{"formula": "hydroxylated (101) face of α-cristobalite (SiO2) bearing 4.9 Q³ silanols per nm²", "case": "etch step (*O)3SiF + HCl(g) + NH3(g) → (*O)2SiClF + *OH + NH3(g) (HCl breaking the Si-O back bond, with NH3 as the proton's relay), 1.63 nm² surface cell", "xc": "HSE06-D3(BJ)//r2SCAN+rVV10", "remark": "r2SCAN+rVV10 missed its lab check on barriers; a higher saddle may lie on the way; the product is barely a minimum; the saddle covers only a later part of the step; the saddle covers only part of the step", "reverse barrier from the adsorbed products [eV]": 0.04}
{"formula": "Ge-terminated Si(001)-(2×1), clean apart from the reaction site, with Ge as the top atomic layer", "case": "reaction SiHCl2* → SiHCl* + Cl* (decomposition of an adsorbed fragment; the group's Cl moves to a surface Ge atom that is three or more bonds from its site, and its Si atom bonds to a surface Ge atom that is two bonds from its site) at the two atoms of one dimer (Ge-SiHCl2 and Ge-H), 2.36 nm² surface cell", "xc": "rev-vdW-DF2//r2SCAN+rVV10", "remark": "r2SCAN+rVV10 missed its lab check on barriers; the reference surface relaxed to a lower form", "E_a,rev [eV]": 0.29}
{"formula": "SiO2 layer on Si(001)", "case": "Si dangling bond (backed by three Si, a centre of the Pb family) near the interface, 0.9 Å into the Si from interface 1, total charge 0, reaction: Si-Cl + H2O → Si-OH + HCl", "xc": "HSE", "remark": "one path at one site in one model; the climb out of an intermediate well exceeds this barrier; more than one step, with one saddle converged; the products have a lower arrangement; not checked against measurements", "E_a,rev [eV]": 0.03}
{"formula": "regular Al-Sn bond near the interface of amorphous Al2O3 on SnO(001)", "case": "0.7 Å into the SnO from interface 1, total charge 0, reaction: Al-Sn + HF → Al-F + H-Sn", "xc": "RPBE", "remark": "one path at one site in one model; may include a change elsewhere in the stack; more than one step, with one saddle converged; the end differs between HSE06 and r2SCAN; not checked against measurements", "E_a,rev [eV]": 1.60}